Calculated properties

PET-OMat-S (machine-learned potential) predicts that tetragonal barium tungsten oxide (-2.25% equibiaxial strain in (001)) has an E_strained − E_unstrained of 5.912 meV atom⁻¹ and a direction-averaged in-plane stress σip (positive for tension) of -2.459 GPa.
r2SCAN gives Zr8Co3Cu in C222 a cell length a of 5.401 Å, a length of lattice vector b of 9.098 Å, a c of 8.988 Å, a density of 7.295 g/cm3 and an average nearest-neighbor distance of 2.696 Å.
HSE06+D3(BJ) gives C7H5F2NO in P21 (under an applied pressure of 2 GPa) a computed smallest valence-to-conduction band gap at the same k-point of 4.839 eV.
MACE-MPA-0 (machine-learned potential) predicts that Ba2TlSbO6 in P4/mmm has a softest optical mode frequency at q = 0 (negative if unstable) of -40.37 1/cm.